(11-20) rhombohedral ordered Ga0.75Al0.25P0.5Sb0.5 surface (space group No. 160), 8.2 Å thick film by BEEF-vdW -> calculated bandgap 1.04 eV